Calculated properties

We ran DFT-r2SCAN on Ti6GeSb in Amm2 (1 + 1 superlattice) and found that its reflectance at 589 nm is 54.09 %, its refractive index at 589 nm is 3.102, its extinction coefficient at 589 nm is 3.194, its refractive index at 193 nm is 1.661 and its extinction coefficient at 193 nm is 2.441. We ran DFT-PBEsol on NNbTaZr in No. 11 (superlattice with a 2 + 2 repeat) and found that its reflectance at 589 nm is 60.36 %, its refractive index at 589 nm is 2.676, its extinction coefficient at 589 nm is 3.673, its refractive index at 193 nm is 1.607 and its extinction coefficient at 193 nm is 2.431.